Simulation summary

Task: estimate the DFT (r2SCAN) result for Pt5Al3 intermetallic (Pbam, No. 55) (r2SCAN structure, axes c < a < b).
Answer: resistivity–mean free path product for transport along a, constant-λ approximation 26.4 ×10⁻¹⁶ Ω m², b-axis ρ₀λ figure of merit in the constant-mean-free-path approximation 14.6 ×10⁻¹⁶ Ω m², resistivity–mean free path product for transport along c, constant-λ approximation 22.1 ×10⁻¹⁶ Ω m² and resistivity-mean free path product ρλ in the constant-λ approximation (from the orientationally averaged conductivity) 19.8 ×10⁻¹⁶ Ω m²

Task: estimate the LAK result for beta1-NiZn (P4/mmm) (r2SCAN structure).
Answer: resistivity–mean free path product for transport along a, constant-λ approximation 14.2 ×10⁻¹⁶ Ω m², resistivity–mean free path product for transport along c, constant-λ approximation 6.22 ×10⁻¹⁶ Ω m² and resistivity-mean free path product ρλ in the constant-λ approximation (from the orientationally averaged conductivity) 9.95 ×10⁻¹⁶ Ω m²

Task: estimate the r2SCAN + spin-orbit coupling result for Cr3Si-type PtNb3 (r2SCAN structure) (remark: the lattice has imaginary phonons at 295 K in one or more functionals).
Answer: ρ₀λ product (constant mean free path approximation) 18.2 ×10⁻¹⁶ Ω m²

Q: What does r2SCAN + spin-orbit coupling give for palladium cadmium phosphide (Pd5CdP) (P4/mmm, No. 123) (r2SCAN structure)?
A: The resistivity–mean free path product for transport along a, constant-λ approximation is 17.8 ×10⁻¹⁶ Ω m², the resistivity–mean free path product for transport along c, constant-λ approximation is 13.1 ×10⁻¹⁶ Ω m² and the resistivity-mean free path product ρλ in the constant-λ approximation (from the orientationally averaged conductivity) is 15.9 ×10⁻¹⁶ Ω m².

Task: estimate the DFT-PBEsol result for Ba2Mg17 (R-3m) (r2SCAN structure).
Answer: resistivity–mean free path product for transport along a, constant-λ approximation 23.2 ×10⁻¹⁶ Ω m², resistivity–mean free path product for transport along c, constant-λ approximation 18.9 ×10⁻¹⁶ Ω m² and resistivity-mean free path product ρλ in the constant-λ approximation (from the orientationally averaged conductivity) 21.6 ×10⁻¹⁶ Ω m²

Task: estimate the LAK result for Zr2Ni2Sn intermetallic (P4/mbm, No. 127) (remark: not checked against measurements; the lattice has imaginary phonons at 295 K in one or more functionals).
Answer: resistivity–mean free path product for transport along a, constant-λ approximation 39.9 ×10⁻¹⁶ Ω m², resistivity–mean free path product for transport along c, constant-λ approximation 7.96 ×10⁻¹⁶ Ω m² and directionally averaged resistivity–mean free path product, constant-λ approximation 17.1 ×10⁻¹⁶ Ω m²

Q: What does hybrid DFT (HSE06) give for calcium nickel germanide (CaNi2Ge2) (I4/mmm, No. 139) (remark: not checked against measurements; this method has a lower state, which isn't used)?
A: The resistivity–mean free path product for transport along a, constant-λ approximation is 9.14 ×10⁻¹⁶ Ω m², the resistivity–mean free path product for transport along c, constant-λ approximation is 11.0 ×10⁻¹⁶ Ω m² and the directionally averaged resistivity–mean free path product, constant-λ approximation is 9.68 ×10⁻¹⁶ Ω m².

Q: What does DFT (r2SCAN) give for B2 AlNi (remark: not checked against measurements)?
A: The ρ₀λ product (constant mean free path approximation) is 7.29 ×10⁻¹⁶ Ω m².

Q: What does hybrid DFT (HSE06) give for rock-salt LuBi (Fm-3m) (r2SCAN structure) (remark: without dispersion, so weakly bound layers or chains may lie too far apart)?
A: The ρ₀λ product (constant mean free path approximation) is 80.1 ×10⁻¹⁶ Ω m².

Task: estimate the r2SCAN + spin-orbit coupling result for HfPtAl intermetallic (P-62m, No. 189) (r2SCAN structure).
Answer: resistivity–mean free path product for transport along a, constant-λ approximation 31.2 ×10⁻¹⁶ Ω m², resistivity–mean free path product for transport along c, constant-λ approximation 9.36 ×10⁻¹⁶ Ω m² and resistivity-mean free path product ρλ in the constant-λ approximation (from the orientationally averaged conductivity) 17.6 ×10⁻¹⁶ Ω m²

Task: estimate the r2SCAN + spin-orbit coupling result for La2Ni3 intermetallic (Cmce, No. 64) (r2SCAN structure, axes a < c < b).
Answer: resistivity–mean free path product for transport along a, constant-λ approximation 15.8 ×10⁻¹⁶ Ω m², b-axis ρ₀λ figure of merit in the constant-mean-free-path approximation 17.8 ×10⁻¹⁶ Ω m², resistivity–mean free path product for transport along c, constant-λ approximation 16.7 ×10⁻¹⁶ Ω m² and resistivity-mean free path product ρλ in the constant-λ approximation (from the orientationally averaged conductivity) 16.7 ×10⁻¹⁶ Ω m²

Q: What does r2SCAN + spin-orbit coupling give for ScNi2Ga (Fm-3m) (r2SCAN structure)?
A: The ρ₀λ product (constant mean free path approximation) is 8.76 ×10⁻¹⁶ Ω m².